hybrid DFT (HSE06) gives the complex formed by carbon substituting for oxygen and chlorine substituting for oxygen (C(O)–Cl(O)) in m-zirconia (charge -2, spin 1/2, on the O site with 4 Zr at a mean 2.21 Å and the O site with 3 Zr at a mean 2.09 Å, about C1 symmetry, nucleus: Zr with 7 O at 2.02 to 2.31 Å, 3.27 Å from the atom with the most spin) (remark: hardly checked against measurements for such a metal; the orbital term is left out, and may be large; the isotropic part lacks core polarization) a ⁹¹Zr anisotropic hyperfine coupling constant b (A∥ = a + 2b) of -0.64 MHz.
DFT (r2SCAN) predicts that layered hexagonal ZnO co-doped with 8.33 cat% Na and 8.33 cat% Ga, held flat (stress-free, one quasi-random Zn40Na4Ga4O48 cell) (remark: not checked against measurements) has an E − Ewz of 79.4 meV per formula unit.